First-principles data

Ba2GaAsP (Pmmn) | SevenNet-0 (machine-learned potential) (remark: without LO-TO splitting) | top optical phonon: 211 cm⁻¹